DFT results

compound, symmetry, system, method, remark, "lowest resonance frequency in phonon scattering from the phase shifts, including broad resonances [THz]"
zinc-blende GaP, F-43m, "Cr on Ga's site, charge -1, 4 unpaired electrons", r2SCAN + T-matrix, "not checked against measurements; the defect's scattering is probably a little low; a charged defect's resonance can depend on the cell's size; leaves out scattering by the defect's spin or reorientation; rough, as its electronic state depends on the k-points", 1.3
ZnInGaO4, R3m, "Co on In's site, ordered model, charge +1, 1 unpaired electron", HSE06 (partly with r2SCAN force constants) + T-matrix, "not checked against measurements; the defect's scattering is probably a little low; a charged defect's resonance can depend on the cell's size; leaves out scattering by the defect's spin or reorientation; the change in the bonds probably reaches beyond the atoms calculated; the real, disordered material conducts heat much less well", 2.7